First-principles data

compound & space group & case & method & remark & result \\
\hline
β-gallium oxide & - & sulfur-nitrogen pair (S$_{O}$–N$_{O}$), charge 0, spin 1/2, on the O site with 3 Ga at a mean 1.91 Å and the O site with 3 Ga at a mean 1.87 Å, about C1 symmetry, nucleus: S with 3 Ga at 2.19 to 2.28 Å, part of the defect, 3.21 Å from the atom with the most spin & DD-PBE0 on HSE06 geometries & this charge is never the stable one; the sign means little, as η is near 1 & quadrupole coupling eQVzz/h of ³³S 7.70 MHz \\
α-quartz silica & P3$_2$21, No. 154 & sulfur-germanium pair (S$_{O}$–Ge$_{Si}$), charge +1, spin 1/2, about C1 symmetry, nucleus: S with 1 Si at 2.18 Å and 1 Ge at 2.25 Å, part of the defect and with the most spin & r2SCAN on HSE06 geometries & - & quadrupole coupling eQVzz/h of ³³S -26.8 MHz; net spin on the atom (in its Voronoi cell) 0.781 electrons \\